First-principles data

Within HSE06, an O interstitial in polar orthorhombic HfO2 (space group Pca2_1) (charge +1, spin 1/2, about C1 symmetry, nucleus: O with 1 O at 1.32 Å and 2 Hf at 2.14 to 2.19 Å, part of the defect and with the most spin) (remark: this charge is never the stable one; the electron may be partly the host's own) is found to have a ¹⁷O principal hyperfine coupling constant (smallest in magnitude) of 44.2 MHz, a ¹⁷O HFC principal value Aii (second largest in magnitude) of 46.9 MHz, a ¹⁷O A-tensor eigenvalue of largest magnitude of -224 MHz and a core-polarization contribution to the ¹⁷O isotropic hyperfine coupling constant of 75.3 MHz. Within HSE06, Al on the Hf site in ordered Hf0.5Zr0.5O2 (space group Pc) (polar orthorhombic phase, Hf and Zr in alternate (001) planes, charge +1, spin 1, about C1 symmetry, nucleus: O with 1 Al at 1.88 Å and 2 Zr at 2.06 to 2.22 Å, 2.61 Å from the atom with the most spin) (remark: a lower, rearranged state exists) is found to have a ¹⁷O principal hyperfine coupling constant (smallest in magnitude) of -0.28 MHz, a ¹⁷O HFC principal value Aii (second largest in magnitude) of -1.53 MHz, a ¹⁷O A-tensor eigenvalue of largest magnitude of -15.0 MHz and a core-polarization contribution to the ¹⁷O isotropic hyperfine coupling constant of 4.21 MHz. Within HSE06, an O interstitial neighboring an O interstitial in alpha-quartz SiO2 (space group P3_221) (charge +1, spin 1/2, about C2 symmetry, nucleus: O with 2 Si at 1.64 Å, 2.08 Å from the atom with the most spin, mean of 2 alike) is found to have a ¹⁷O principal hyperfine coupling constant (smallest in magnitude) of -0.46 MHz, a ¹⁷O HFC principal value Aii (second largest in magnitude) of -1.60 MHz, a ¹⁷O A-tensor eigenvalue of largest magnitude of 8.43 MHz and a core-polarization contribution to the ¹⁷O isotropic hyperfine coupling constant of -2.83 MHz. Within HSE06, F on O's site next to a vacancy of O in α-Al2O3 (space group R-3c) (charge 0, spin 1/2, about C1 symmetry, nucleus: O with 4 Al at 1.85 to 1.97 Å, 3.37 Å from the atom with the most spin) is found to have a ¹⁷O principal hyperfine coupling constant (smallest in magnitude) of -25.6 MHz, a ¹⁷O HFC principal value Aii (second largest in magnitude) of -25.7 MHz, a ¹⁷O A-tensor eigenvalue of largest magnitude of -34.3 MHz and a core-polarization contribution to the ¹⁷O isotropic hyperfine coupling constant of 1.68 MHz. A Zr-site vacancy in monoclinic ZrO2 (space group P2_1/c) (charge -1, spin 1/2, about C1 symmetry, nucleus: O with 1 O at 1.31 Å and 2 Zr at 2.20 to 2.39 Å, 1.31 Å from the atom with the most spin) was studied in HSE06 (remark: the state is in doubt), where its ¹⁷O principal hyperfine coupling constant (smallest in magnitude) equals 22.6 MHz, its ¹⁷O HFC principal value Aii (second largest in magnitude) equals 26.7 MHz, its ¹⁷O A-tensor eigenvalue of largest magnitude equals -148 MHz and its core-polarization contribution to the ¹⁷O isotropic hyperfine coupling constant equals 46.4 MHz.